## OH-terminated α-cristobalite SiO2(101) bearing 4.9 single Si–OH groups per square nanometer, N atom (in C7H10HfN; bonded to 2 C and Hf; accepting an H bond from O) of the adsorbed product of the step O-Hf(C5H5)(NMe2)2* → O-Hf(C5H5)(NMeCH2)* + HNMe2 (earlier: HfCp(NMe2)3 binds at O-H and loses NMe2 as HNMe2), surface coverage 0.61 nm⁻²
HSE06 ΔSCF on r2SCAN+rVV10 geometries results
remark: not checked against measurements; the product may have lower forms
core-level N 1s binding-energy shift (relative to N bonded to 2 C and Hf in gaseous HfCp(NMe2)3): -0.19 eV

## reaction [Cu(H2O)4]⁺ + C3H2O4²⁻ ⇌ [Cu(C3H2O4)(H2O)2]⁻ + 2 H2O in aqueous solution, ligand, in any protonation state: malonate
DLPNO-CCSD(T)/CBS//B3LYP-D4 plus ωB97M-V/SMD solvation with no outer waters results
remark: the same calculation in ωB97M-V/SMD missed its lab check; the method's mean absolute error on like measurements is 9.5 log units
log10 of the binding constant at 25 °C: 9.7

## bond scission of adsorbed CCF2 that gives CCF* and F* on iridium (111)
optB88-vdW//rev-vdW-DF2 results
remark: the same calculation in rev-vdW-DF2 missed its lab check
activation barrier from the adsorbed reactant: 0.86 eV

## Ta(CH3)2(NH2)Cl2(a) + H(a) → Ta(CH3)(NH2)Cl2(a) + CH4(a) on an ε-TaN(10-11) slab terminated by N atoms
harmonic transition-state theory on RPBE//rev-vdW-DF2 results
log10 of the forward rate constant in s⁻¹ (200 °C, per site at unit coverages): -1.9
log10 of the forward rate constant in s⁻¹ (300 °C, per site at unit coverages): 0.8
log10 of the forward rate constant in s⁻¹ (400 °C, per site at unit coverages): 2.7
log10 of the backward rate constant in s⁻¹ (300 °C, per site at unit coverages): -1.5

## H-capped Si(111) with H bonded 1:1 to the top-layer Si atoms, O atom (in Cl2HMoO2; bonded to Mo) of reacted MoO2Cl2 (split into Cl2MoO (on H and Si) and O (on Si)), surface coverage 0.87 nm⁻²
r2SCAN on r2SCAN+rVV10 geometries results
remark: other products may be lower; less sure, as electrons probably drifted into a level that the hole pulls down
Bader charge of O (with the core hole, counting its charge): -0.50 e
adsorbate's gain of Bader electrons with the core hole (which overstates the charge transfer): 0.42

## H_i in low-density a-InGaZnO4 (ρ = 4.75 g/cm³), simulation cell of 168 atoms, sample ID 2
HISS results
remark: a learned potential made the glass; not checked against measurements
transition level below conduction band (+1/-1, between each charge's most stable site, counting only the hydride at -1): -0.36 eV
transition level below conduction band (+1/-1, between each charge's most stable site): 0.04 eV

## hydrogenated amorphous silicon carbonitride (a-SiCN:H, 39 at.% H, Si36N22C28H54 cell), one H2O molecule, at the limiting aperture of a single model cell, centered 1.24 Å from the closest atom of the undeformed glass, with a nearest contact of 1.76 Å from diffusant H to network N
transition-state theory on r2SCAN+rVV10 results
remark: not checked against measurements; the glass is a bond-switching model; for the intact gas, which may also react with the glass; uncertain by an order of magnitude or more; a real film may be far more permeable
log10 of the permeability in mol/(m s Pa) (that cell's, dilute gas, 200 °C): -24.7
log10 of the permeability in mol/(m s Pa) (that cell's, dilute gas, 400 °C): -21.9

## gallium-doped Hf0.5Zr0.5O2 in the polar Pca2_1 phase, Ga on 6.25% of cation sites with compensating V_O on 1.56% of O sites, biaxially strained (0%) (111) film, single Hf15Zr15Ga2O63 SQS, coherent polarization reversal through the tetragonal structure
DFT (LDA) results
remark: the same calculation in r2SCAN+rVV10 missed its lab check; the tetragonal structure is distorted; real films switch at far lower fields
intrinsic coercive field from the path's steepest slope (forward): 7.8 MV/cm
intrinsic coercive field from the path's steepest slope (backward): 4.6 MV/cm

## gaseous HfCl(OH)3, name: chlorotrihydroxohafnium
binary-encounter-Bethe (BEB) theory on Hartree-Fock orbitals with an ωB97M-V threshold results
remark: not checked against measurements; Hartree-Fock's electronic state may differ from DFT's
total electron-impact ionization cross section at 100 eV: 12.0 Å²
total electron-impact ionization cross section at 200 eV: 9.97 Å²
total electron-impact ionization cross section at 500 eV: 6.08 Å²
total electron-impact ionization cross section at 1000 eV: 3.75 Å²

## gaseous Al(NEt2)3, name: tris(diethylamido)aluminium
PBE0-D3(BJ)//ωB97X-D3(BJ) results
remark: not checked against measurements
adiabatic ionization energy: 6.93 eV

## amorphous phase of In-Ga-Zn-O with 3:1:2 cation stoichiometry, Zn atom (bonded to 4 O; 3.52 Å from the defect) at an O vacancy holding two H (charge +2; as one H on metal and a hydroxyl; the missing O was bonded to 1 In, 1 Ga and 2 Zn; nearest metals Zn at 1.7 Å, Ga at 2.0 Å, Zn at 2.1 Å, In at 3.0 Å and Ga at 3.4 Å)
LAK on r2SCAN geometries results
remark: such values missed their lab check; a learned potential made the glass; includes a lasting rearrangement of the glass
quadrupole coupling C_Q of ⁶⁷Zn: 20.7 MHz

## acid ionization [WO(C6H4O2)(OH)2(H2O)](aq) ⇌ H⁺(aq) + [WO2(C6H4O2)(OH)(H2O)]⁻(aq), ligand, in any protonation state: catecholate
ωB97M-V/SMD//B3LYP-D4 with 12 explicit outer waters plus a DLPNO-CCSD(T) correction found without them results
remark: the same calculation in ωB97M-V/SMD missed its lab check; the method's mean absolute error on like measurements is 1.9 log units
pKa at 25 °C: -0.3